Simulation summary

Task: estimate the r²SCAN ΔSCF on HSE06 geometries result for an O atom (bonded to 3 Hf at 2.01 to 2.07 Å; 2.4 Å from the defect's centre; 1.2 Å into the amorphous HfO2 from the SiO2/HfO2 interface nearest the channel's lower face) at interstitial H (charge -1; 0.3 Å into the amorphous HfO2 from the SiO2/HfO2 interface nearest the channel's lower face) in a stack of HfO2/SiO2 on Si(110) (remark: atoms' shifts narrowly missed their lab check; one small model of the interface).
Answer: defect-induced shift in the O 1s binding energy of the same atom -0.39 eV

Task: estimate the DD-PBE0 on HSE06 geometries result for interstitial Rh in diamond cubic Si (Fd-3m) (charge +1, spin 1, about Td symmetry, nucleus: Si with 4 Si at 2.33 to 2.35 Å, 4.82 Å from the atom with the most spin, mean of 4 alike).
Answer: spin density integrated over the atom's Voronoi cell 0.002 electrons

Q: What does ωB97M-V/SMD//B3LYP-D4 give for SiCN etching in water (cluster Si(CH2SiH3)(OH)2-NHSiH3, Si-N bond broken by 2 HF) (3 further explicit waters, etchant at 1 mol/L, its parts already together, associative path) (remark: this method missed its lab check; ωB97M-V's Si-N barriers are far below those from measured etch rates)?
A: The activation free energy at 25 °C (largest rise from the reactants or any earlier minimum) is 40.6 kJ/mol and the log10 of the Eyring rate constant per bond (s⁻¹) at 25 °C and 1 M preassociated etchant is 5.7.

Task: estimate the RPBE//r²SCAN+rVV10 result for the ligand transfer F* + BCl3 → Cl* + BFCl2, which hands Cl to a top Sc atom (originally bonded to 5 F) on ScF3(100) slab at its fivefold-coordinated site (1.62 nm² cell) (remark: not checked against measurements).
Answer: energy of the most strongly bound state found relative to the separated reactants -0.47 eV and ΔE (most strongly bound state found → separated products) 0.26 eV

Task: estimate the r2SCAN result for a substitutional H on an O site in amorphous tin zinc oxide (Sn/Zn = 1/2) (charge 0, with H bonded to Sn at 1.77 Å, Sn at 2.26 Å, and 2.53 Å from the nearest O) (remark: a learned potential made the glass).
Answer: Bader charge of H -0.38 e

Task: estimate the optB88-vdW//rev-vdW-DF2 result for the loss of one Cl atom from adsorbed RhCl(CO)2 to the Rh(211) surface, leaving Rh(CO)2* and Cl*, at a boron precoverage of 10.3 atoms per nm² (1.07 nm² cell) (remark: the same calculation in rev-vdW-DF2 missed its lab check on clean surfaces' barriers).
Answer: E_TS relative to the gas-phase reactant -3.65 eV

Q: What does rev-vdW-DF2 give for substitutional Rh at the Si site 1.4 Å below the Si-terminated (011) surface of MnP-type RhSi (axes b < a < c) (remark: this method missed its lab check on pure metals)?
A: The reaction energy ΔE for host + Rh(s) → Rh-substituted host + Si(s) is 2.88 eV and the seg. energy (ref. like site at depth 4.2 Å, negative favors this site) is -0.46 eV.

Q: What does LDA give for R-type (parallel) bilayer GaS sliding from the AbbA BccB state to the AbbA CaaC state (at -4% biaxial strain, sites lettered from the bottom, anions in capitals) (remark: not checked against measurements)?
A: The formation energy of a shear domain wall within the FK model is 0.681 eV/nm, the tensile domain-wall energy per unit length in the FK model is 1.153 eV/nm and the domain wall width w_tensile (FK model) is 8.43 nm.

Task: estimate the rev-vdW-DF2 result for TiBr4 adsorbed on Al-terminated γ-TiAl(110) precovered with 3.7 CH3CH(CH2)CH3 per nm² (1.37 nm² cell) (remark: the surface itself rearranges; the program warned about an electronic state; an adsorbed state may be short-lived; may include a further rebuilding of the surface).
Answer: net Bader charge of the adsorbate -0.15 e, adsorption-induced work function shift Δφ 0.60 eV and highest adsorbate normal-mode frequency (harmonic approximation) 379 cm⁻¹

Q: What does r²SCAN-D4//rev-vdW-DF2 give for solid Pt(C9H5F5NO)2 (C9H5F5NO has SMILES [O-]C(=Cc1ccccn1)C(F)(F)C(F)(F)F) (molecular crystal, space group P21/c, 2 formula units per primitive cell, hypothetical packing copied from the Pd analogue) (remark: the same calculation in rev-vdW-DF2 missed its lab check on differences between like compounds; melting and decomposition are ignored; this method overstates metal-organics' vapor pressures, on average over tenfold)?
A: The log10 of the vapor pressure in Pa at 25 °C is -6.8, the log10 of the vapor pressure in Pa at 150 °C is 0.9, the log10 of the vapor pressure in Pa at 200 °C is 2.8, the log10 of the vapor pressure in Pa at 250 °C is 4.3 and the subl. temp. (VP = 1 mmHg) is 455 K.

Q: What does RPBE on r²SCAN geometries give for the recoil ejection of Hf from the surface of monoclinic HfO2(-111), OH-terminated with 2.3 terminal and 2.3 bridging groups per nm², where F substitutes for OH at 3.1 per nm² (kick along the outward normal to the Hf atom, which has 6 Hf-O and 1 Hf-F bonds to the surface and lies 2.01 Å below the highest atom, 1.31 nm² cell at 0 K) (remark: not checked against measurements)?
A: The energy to remove a neutral Hf atom to infinity without relaxation is 22.94 eV.

Q: What does PBEsol give for diffusion of the interstitial O along the (101)[010] symmetric tilt grain boundary in θ-CuAl2 (remark: not checked against measurements; a lower structure of the clean boundary exists)?
A: The activation energy for migration along [010] is 2.03 eV, the activation energy for migration along [-101] is 2.03 eV, the excess migration barrier over bulk for the easiest direction is 0.85 eV and the migration barrier in the easiest direction minus the bulk's, plus the segregation energy is 0.34 eV.

Task: estimate the HSE06 result for P on Si's site next to Ti on Hf's site in HfSiO4 (I41/amd) (charge -3, spin 1, about C1 symmetry, nucleus: O with 1 P at 1.56 Å and 1 Hf at 2.05 Å, 2.83 Å from the atom with the most spin).
Answer: p contribution to the site's PAW-sphere spin magnetisation 0.016 electrons

Q: What does r²SCAN with HSE06 band edges give for Rh on B's site in BN (F-43m) (remark: less sure for a partly filled d or f shell; an unsure finite-size correction; the host's gap may be too narrow)?
A: The transition level ε(+/2+) measured from the VBM is 1.45 eV and the transition level ε(+/2+) measured down from the CBM is 4.34 eV.

Task: estimate the r²SCAN+rVV10 result for the etch step (*GeH)(*Si)2Si(OH) + H2O(g) + H2O(g) → (*GeH)(*Si)Si(OH)2 + *SiH + H2O(g) (H2O breaking the Si-Si back bond, with a second H2O as the proton's relay) on Si0.5Ge0.5(100), with OH on each dimer's Si and H on its Ge, on alternate sides of the row (at the Si that starts bonded to O at 1.66, Si at 2.35, Si at 2.36 and Ge at 2.47 Å, whose 2.36 Å bond breaks, 1.22 nm² cell) (remark: this method missed its lab check on barriers; one random arrangement of the alloy).
Answer: activation barrier relative to the adsorbed reactants 1.80 eV, relative TS energy (separated reactants = 0) 0.45 eV and reverse activation energy relative to the adsorbed products 1.76 eV

Task: estimate the r²SCAN ΔSCF on r²SCAN+rVV10 geometries result for a C atom (in C4H11HfO2; bonded to 2 H, O and C; one of 2 alike) of the adsorbed product of the step O-Hf(OEt)3* → O-HfH(OEt)2* + MeCH=O (earlier: Hf(OEt)4 monomer binds at O-H and loses OEt as EtOH) on hydroxylated α-cristobalite SiO2(101) (single silanols, 4.9 OH/nm²) (coverage 0.61 per nm²) (remark: its lab check passed, but had no case like this; the product may have lower forms).
Answer: E_B(C 1s) (adsorbate-free surface E_vac = 0, calibrated to one experimental line) 291.89 eV

Q: What does HSE06 on r²SCAN geometries give for Cr on Ga's site at the Ga core of the perfect 60° dislocation in GaAs (F-43m) (Burgers vector 1/2⟨110⟩, line along ⟨110⟩, glide plane (111), core structure: glide set, with a 5/7 ring and a single period, one defect per 16.0 Å of line) (remark: the same calculation in r2SCAN missed its lab check in Si; includes the potential of a charged line, which depends on the cell)?
A: The defect–dislocation binding energy at E_F = E_V + 0.17 eV, positive for attraction is 0.69 eV and the defect–dislocation binding energy at E_F = E_V + 1.08 eV, positive for attraction is 0.89 eV.

Q: What does r2SCAN give for a free-standing 0.7 nm thick (112) film of Al3Hf (I4/mmm) (D022 structure, 3 atomic layers) (remark: this method missed its lab check on elements' work functions)?
A: The Φ is 4.07 eV.

Task: estimate the harmonic transition-state theory on RPBE//rev-vdW-DF2 result for the reaction SiH2I2* → SiH2I* + I* on Si-terminated IrSi(011) (axes b < a < c) precovered with 19.1 Ir per nm² (1.57 nm² cell) (remark: the surface itself rearranges; an adsorbed state may be short-lived; the saddle is mainly another motion than the bond's breaking).
Answer: log10 of the reverse rate coefficient in s⁻¹ per surface site at 300 °C, for unit coverages of the reacting species -6.2

Task: estimate the optB88-vdW//rev-vdW-DF2 result for the reaction Al(CH3)2Cl* → Al(CH3)2* + Cl* on Al-terminated RuAl(100) precovered with 2.5 Me-amd per nm² (1.61 nm² cell, Me-amd: N,N'-dimethylacetamidinate) (remark: the same calculation in rev-vdW-DF2 missed its lab check on clean surfaces' barriers; the saddle has no imaginary mode on a rigid slab; the layer rearranges into a higher form than its reference, and a lower one may exist).
Answer: activation barrier relative to the adsorbed reactant 0.33 eV

Q: What does PBEsol on HSE06 geometries give for the calcium–aluminum complex (Ca_Ga–Al_Ga) in GaN (charge +1, spin 1, about C1 symmetry, nucleus: Ga with 4 N at 1.91 to 1.98 Å, 4.07 Å from the atom with the most spin) (remark: the isotropic part lacks core polarization)?
A: The Fermi contact term for ⁶⁹Ga is -28.2 MHz and the Ga-69 dipolar hyperfine constant A_dip (A∥ = A_iso + 2A_dip) is 0.76 MHz.

Q: What does HSE06 on r²SCAN+rVV10 geometries give for antipolar o-HfO2 (Pbca) with 6.25% of cation sites occupied by Mg and 6.25% by Mo (stress-free, one quasi-random Hf28Mg2Mo2O64 cell) (remark: not checked against measurements)?
A: The energy relative to the polar o-phase (Pca2_1) is -2.4 meV per formula unit.

Task: estimate the transition-state theory with Eckart tunneling on PBE0-D3(BJ)//ωB97X-D3(BJ) result for the gas-phase protolysis In(CH3)2F + HF → In(CH3)F2 + CH4 (remark: the same calculation in ωB97M-V missed its lab check on rates).
Answer: base-10 logarithm of the limiting high-pressure rate constant k_∞ in cm³ molecule⁻¹ s⁻¹ at 100 °C -16.5, base-10 logarithm of the limiting high-pressure rate constant k_∞ in cm³ molecule⁻¹ s⁻¹ at 200 °C -15.7, base-10 logarithm of the limiting high-pressure rate constant k_∞ in cm³ molecule⁻¹ s⁻¹ at 300 °C -15.2 and base-10 logarithm of the limiting high-pressure rate constant k_∞ in cm³ molecule⁻¹ s⁻¹ at 400 °C -14.8

Q: What does HSE06-D3(BJ)//r²SCAN+rVV10 give for the reaction Ba(py)2* + 2 F* → Ba vacancy + BaF2(py)2(g) (py = pyridine) at a top Ba atom (originally bonded to 7 F) on BaF2 (111) surface (1.48 nm² cell) (remark: not checked against measurements; a state may be metastable)?
A: The desorption energy (E_des) of the etch product is 5.65 eV.

Task: estimate the PBEsol on r²SCAN+rVV10 geometries result for RP-phase Sr5Ti4O13 ((001) film clamped to the lattice of LaNiO3, space group Ccce, the ideal Ruddlesden-Popper cell's axes a ≤ b) (remark: this method missed its lab check).
Answer: optical dielectric constant along the a axis 5.93, b-axis optical permittivity 5.93 and optical-frequency dielectric constant for E ∥ c 5.59

Task: estimate the PBE0-D3(BJ)/SMD//B3LYP-D4 result for the aqueous cleavage of the Si-Si bond of SiF2-Si on an edge of a ten-atom cage cut from silicon and capped with H, as on a (100) face (a cluster model of silicon) by HF2⁻ with NH4⁺ (3 further explicit waters, etchant at 1 mol/L, its parts already together, associative path) (remark: this method missed its lab check; the change with temperature is unreliable).
Answer: log10 of the Eyring rate constant per bond (s⁻¹) at 80 °C and 1 M preassociated etchant 2.5

Q: What does r2SCAN give for phosphorus-site gallium (Ga_P) in InP (in its lowest form at each charge)?
A: The relaxation volume ΔV_rel of the -1 charge state, Fermi energy at the valence band edge is 8.5 Å^3, the relaxation volume in charge state -1 with the Fermi level at the conduction band minimum is -5.2 Å^3, the ∂E^f/∂ε_biax, (001) plane, tensile ε > 0, q = -1, E_F = VBM is -33 meV/%, the strain derivative of the defect formation energy for uniaxial stress along [110] (tensile strain positive), charge state -1, E_F at the VBM, minimum over defect orientations is -16 meV/% and the maximum strain derivative of the defect formation energy over orientations, uniaxial tension along [110], charge state -1, Fermi level at the VBM is -16 meV/%.

Task: estimate the rev-vdW-DF2 result for the N-terminated ε-TaN(10-11) surface with one N atom 2.4 Å below it replaced by Cu.
Answer: Cu height above the topmost atoms of the clean surface -2.05 Å, Cu offset from the lattice site 0.38 Å, Cu–Ta NN distance 2.29 Å, Cu–N NN distance 2.30 Å, Bader charge on Cu -0.77 e and maximum host-atom displacement 0.51 Å

Task: estimate the r²SCAN+rVV10 result for a loss peak (mostly the O-H stretch of OH bonded to Ga and In) in the infrared difference spectrum (after less before, reacting groups only, field normal to the surface, 20 cm-1 line width) of the step O-H* + ZnEt2 → O-ZnEt* + C2H6 on amorphous InGaZnO4 with 6.9 OH per nm² (1.2 nm² cell) (remark: not checked against measurements; one small patch, and a learned potential made the glass; noisy force constants; the product may have lower forms).
Answer: IR intensity loss per cell (equivalent single line of the same peak height) 30 km/mol

Q: What does rev-vdW-DF2 give for ring adsorbate cyclo[CH2CH2CH2CH2CH2] on TiSi2 (C54)(131) (Si/Ti-terminated, a < b < c)?
A: The nearest surface Ti distance from adsorbate C is 2.64 Å, the nearest surface Ti distance from adsorbate H is 2.03 Å and the longest intra-adsorbate C-C bond length is 1.55 Å.

Task: estimate the r2SCAN result for the recoil ejection of F from the surface of fluorinated rutile GeO2(110), with 5.6 terminal F and 5.6 bridging F per nm² (kick along the outward normal to the F atom, which has 1 F-Ge bond to the surface and is outermost, 1.07 nm² cell at 0 K) (remark: not checked against measurements).
Answer: energy to remove a neutral F atom to infinity without relaxation 4.95 eV

Q: What does rev-vdW-DF2 give for the band of the C-H stretch of CH3 bonded to Ga and Mo (the lower in wavenumber of 2 such; one mode per cell) at the reacting site after the step GaMe3 → GaMe2* + Me* on pristine Mo(110) (1.1 nm² cell) (remark: the product may have lower forms)?
A: The ⟨d⟩ of the stretching bonds is 1.116 Å.